Calculated properties

* tetragonal RuCuAl3 [I4mm]: OFR2 density of states within about 0.4 eV of the Fermi level 0.306 states/eV per atom
* MoVSe4 [P-3m1]: rVV10 density of states within about 0.4 eV of the Fermi level 0.251 states/eV per atom, spin polarisation near the Fermi level -28.64 %, largest spin moment on one atom 0.930 μB
* tetragonal Nb2CrPt9 [P4/mmm], neutral Pt vacancy (VPt) (site 2 of 4), supercell of 24 atoms: DFT (PBEsol) density of states within about 0.4 eV of the Fermi level 0.676 states/eV per atom, spin polarisation near the Fermi level 36.42 %, net spin moment of the cell 8.089 μB, largest spin moment on one atom 3.358 μB
* monoclinic Hf2Ti3VN6 [Pm]: HSE06 hybrid DFT density of states within about 0.4 eV of the Fermi level 0.251 states/eV per atom, spin polarisation near the Fermi level -8.45 %, largest spin moment on one atom 2.005 μB
* Hf6InAl [P4/mmm], Cd substituting for Al, 1 in 4: r²SCAN+rVV10 density of states within about 0.4 eV of the Fermi level 0.765 states/eV per atom
* tetragonal yttrium tetraboride [P4/mbm], Ag replacing Y (AgY), sublattice concentration 1/8: HSEsol density of states within about 0.4 eV of the Fermi level 0.110 states/eV per atom
* tetragonal CaRu2C2 [I4/mmm], neutral Ca vacancy (VCa), supercell of 25 atoms: HSE06 hybrid DFT density of states within about 0.4 eV of the Fermi level 0.303 states/eV per atom
* 312 MAX phase Zr3C2Sn, Sc replacing Zr (ScZr) (3-fold site), sublattice concentration 1/18: DFT (PBEsol) density of states within about 0.4 eV of the Fermi level 0.250 states/eV per atom
* tetragonal TaSe4 [P4/mcc]: DFT (PBEsol) density of states within about 0.4 eV of the Fermi level 0.263 states/eV per atom
* orthorhombic Hf4Zr2C3N3 [Pmm2]: v2-sregTM density of states within about 0.4 eV of the Fermi level 0.245 states/eV per atom
* trigonal V10Ge7 [P-31m]: HSE06 hybrid DFT density of states within about 0.4 eV of the Fermi level 0.504 states/eV per atom
* rhombohedral perovskite LaCuO3: DFT-LDA density of states within about 0.4 eV of the Fermi level 0.252 states/eV per atom
* rhombohedral triiron tetraselenide [R-3], Cu replacing Fe (CuFe), sublattice concentration 1/12: r2SCAN meta-GGA density of states within about 0.4 eV of the Fermi level 0.572 states/eV per atom, spin polarisation near the Fermi level -5.41 %, net spin moment of the cell 29.25 μB, largest spin moment on one atom 2.875 μB
* orthorhombic ZrRhIn [Amm2]: r2SCAN meta-GGA density of states within about 0.4 eV of the Fermi level 0.699 states/eV per atom
* cubic Cu7Ge [Fm-3m], Sn replacing Ge (SnGe), sublattice concentration 1/4: r2SCAN meta-GGA (remark: doubtful) density of states within about 0.4 eV of the Fermi level 0.291 states/eV per atom
* orthorhombic Ni5B3 [Fmmm], Au replacing Ni (AuNi) (4-fold site), sublattice concentration 1/20: BEEF-vdW density of states within about 0.4 eV of the Fermi level 0.512 states/eV per atom